First-principles data

Fe2Ru3Ga in P-3m1, trigonal; r2SCAN; magnetization M 0.00 μB per atom
Ba3Mn4Cd2As4 in I4/mmm, tetragonal; r2SCAN; magnetization M 0.00 μB per atom
NiCo3S4 in P-3m1, trigonal; r²SCAN+rVV10; magnetization M 0.00 μB per atom
CoMoF7 in Imma, orthorhombic; r²SCAN+U+rVV10; magnetization M 0.00 μB per atom
RbTiTe2 in R-3m, rhombohedral; r²SCAN+rVV10 (remark: the magnetic order is undecided); magnetization M 0.25 μB per atom
BaCuO2 in C2, monoclinic; r²SCAN+U; magnetization M 0.00 μB per atom
CoRhZrTe6 in Cm, monoclinic; r²SCAN+rVV10; magnetization M 0.00 μB per atom
spinel MgAl2S4; r²SCANh; magnetization M 0.00 μB per atom